DFT results

DFT-PBE run on GeSi5N8 [Pm, no. 6], +3% axial strain in the [010] direction (remark: doubtful) finished: strain energy per atom = 13.36 meV/atom
PET-OMAD-S (machine-learned potential) run on TaNb2AsO10 [Pm], -3% uniaxial strain along [010] finished: strain energy per atom = 7.834 meV/atom, uniaxial stress (+ tensile, − compressive) = -6.234 GPa
rSCAN run on WSe2, 2D form, biaxial in-plane strain ε = +1% finished: strain energy per atom = 2.780 meV/atom, average in-plane stress (tensile positive) = 1.506 N/m
rigid-ion Morse (force field) run on ZrGeO4 [I-4m2, no. 119], +4.5% biaxial strain parallel to (110), zero out-of-plane strain (remark: doubtful: it relaxed to a cell whose proportions differ from the given one's by over 8%) finished: strain energy per atom = 64.94 meV/atom, average in-plane stress (σxx + σyy)/2 (tensile > 0) = 17.05 GPa
DFT-PBEsol run on Cd3HgSTe3 [Pm], +1% biaxial strain in the (100) plane finished: strain energy per atom = 1.313 meV/atom, average in-plane stress (σxx + σyy)/2 (tensile > 0) = 0.739 GPa
DFT-PBE run on LiCaGaAs2 [P3m1, no. 156], (0001)-plane biaxial strain: -1.2% finished: strain energy per atom = 2.122 meV/atom, average in-plane stress (σxx + σyy)/2 (tensile > 0) = -1.330 GPa
MACE-MPA-0 (machine-learned potential) run on MnFe2Ni9 [P4/mmm, no. 123], (001)-plane biaxial strain: +0.75% finished: strain energy per atom = 1.071 meV/atom, average in-plane stress (σxx + σyy)/2 (tensile > 0) = 1.988 GPa
vdW-DF run on CdZn3S3Se [P3m1, no. 156], +4.5% biaxial strain parallel to (0001), zero out-of-plane strain finished: strain energy per atom = 32.65 meV/atom, average in-plane stress (σxx + σyy)/2 (tensile > 0) = 4.290 GPa
PET-OMat-S (machine-learned potential) run on V6CoNi [Pm-3, no. 200], +3% axial strain in the [001] direction finished: strain energy per atom = 10.72 meV/atom, uniaxial stress (+ tensile, − compressive) = 8.924 GPa
EAM (force field) run on Co5Ag6Cu [P3m1, no. 156], (10-10)-plane biaxial strain: -3.6% finished: strain energy per atom = 24.57 meV/atom, average in-plane stress (σxx + σyy)/2 (tensile > 0) = -7.760 GPa
DFT-PBE run on tetragonal WO3 [P4/ncc], +3% biaxial strain in the (100) plane finished: strain energy per atom = 12.33 meV/atom, average in-plane stress (σxx + σyy)/2 (tensile > 0) = 5.048 GPa
MACE-MPA-0 (machine-learned potential) run on rutile IrO2, +2% axial strain in the [001] direction finished: strain energy per atom = 4.712 meV/atom, uniaxial stress (+ tensile, − compressive) = 6.859 GPa
PET-OMat-S (machine-learned potential) run on ZnSiN2 [P3m1, no. 156], (0001)-plane biaxial strain: +1.5% finished: strain energy per atom = 5.402 meV/atom, average in-plane stress (σxx + σyy)/2 (tensile > 0) = 5.274 GPa
PET-OMat-S (machine-learned potential) run on HfTiNbN3 [I4mm, no. 107], (110)-plane biaxial strain: -1.5% finished: strain energy per atom = 8.811 meV/atom, average in-plane stress (σxx + σyy)/2 (tensile > 0) = -9.145 GPa
PET-OMat-S+D3(BJ) (machine-learned potential) run on WMoS2Se2 [P3m1], +2% uniaxial strain along [11-20], other dimensions held finished: strain energy per atom = 4.497 meV/atom, uniaxial stress (+ tensile, − compressive) = 3.781 GPa
DFT-PBEsol run on SnSi7C8 [P3m1, no. 156], -1% axial strain in the [0001] direction finished: strain energy per atom = 1.743 meV/atom, uniaxial stress (+ tensile, − compressive) = -5.084 GPa